Computed values

vdW-DF-C09 predicts that Sr4AuZn3 in Pmm2 ((001) in-plane biaxial strain of -3%) has a DOS near EF (about ±0.2 eV) of 0.694 states/eV per atom and a mean in-plane stress (negative in compression) of -1.759 GPa.
MACE-MPA-0 (machine-learned potential) gives Cd5BeS5Te in P3m1 an E_f of -0.57 eV/atom.
GFN1-xTB (tight binding) gives Ga3BAs4 in Cm a θD^el of 316.6 K.
WC gives K3AsP2 in C2/c a computed min. direct gap of 0.589 eV.
r2SCAN meta-GGA predicts that ordered NaMg0.5Hg0.5F3 in R3 (46% unlike-species pairs, R3 ordering) has a cell volume per atom of 13.4 Å³ per atom.
DFT (PBEsol) gives MnCo4Pt in P2/m (+1.5% [100] uniaxial strain) a DOS near EF (about ±0.2 eV) of 0.955 states/eV per atom, a DOS spin polarization near EF of -43.24 %, a maximum local spin moment of 2.786 Bohr magnetons, an E_strain of 2.483 meV per atom and a σ (uniaxial, tension positive) of 4.625 GPa.
MACE-MPA-0 (machine-learned potential) predicts that Ca3Mn2CoRu3P6 in F222 has a cell volume per atom of 15.5 Å³ per atom.
PET-OMAD-S (machine-learned potential) predicts that tetragonal silver indium sulfide ((001) in-plane biaxial strain of +2.25%) has an E_strain of 2.975 meV per atom and a mean in-plane stress (negative in compression) of 0.857 GPa.
SevenNet-l3i5 (machine-learned potential) gives Co3Ga in Pm-3m a cell volume per atom of 11.6 Å³ per atom.
PET-OMat-S (machine-learned potential) gives Zn3GaFeO6 in R3m an isotropic shear modulus μ (Hill approximation) of 46.75 GPa, a polycrystalline Young's modulus (Hill) of 126.8 GPa, a second-order elastic constant C11 of 217.8 GPa, a second-order elastic constant C12 of 145.8 GPa, a second-order elastic constant C13 of 88.11 GPa and a second-order elastic constant C33 of 247.7 GPa.
r2SCAN meta-GGA predicts that D019 Fe3Ge in P6_3/mmc (-1.2% [0001] uniaxial strain) has a computed band-gap energy of 0.00 eV.
rev-vdW-DF2 predicts that Bi2Sb2SeTe5 in Cm (+4.5% shear strain between [100] and [010]) has an E_strain of 5.578 meV per atom and a shear stress τ of 1.204 GPa.
r2SCAN meta-GGA gives RbYIn2Br6 in R3 ((10-10)-plane biaxial strain: +1.6%, cell clamped out of plane) a computed band-gap energy of 3.69 eV.
DFT-LDA gives PtB in R-3m a DOS near EF (about ±0.2 eV) of 0.160 states/eV per atom and an average Fermi velocity of 3.857 10⁵ m/s.
DFT-LDA predicts that COSe in R3m (+3% biaxial strain in the (10-10) plane) has an E_strain of 2.657 meV per atom and a mean in-plane stress (negative in compression) of 0.766 GPa.
r²SCAN+rVV10 gives Ag2MoBr6 in R-3 a length of lattice vector a of 6.867 Å, a c of 17.82 Å, a ρ of 5.415 g/cm3, a mean nearest-neighbour (NN) spacing of 2.623 Å, a minimum distance from Ag to its nearest neighbors of 2.811 Å and a longest Ag bond length in the first coordination shell of 2.851 Å.